DFT results

Within r2SCAN, from the Fermi surface, TaS (P-6m2) is found to have a mean plasma frequency of 6.91 eV.
Within r2SCAN, from the Fermi surface, V$_{5}$P$_{3}$N (No. 193) is found to have a mean plasma frequency of 2.45 eV.